Calculated properties

At the DFT-PBEsol level, orthorhombic Ba₂HgBi₂ (No. 72) shows a density of states within about 0.2 eV of the Fermi energy of 0.170 states/eV per atom.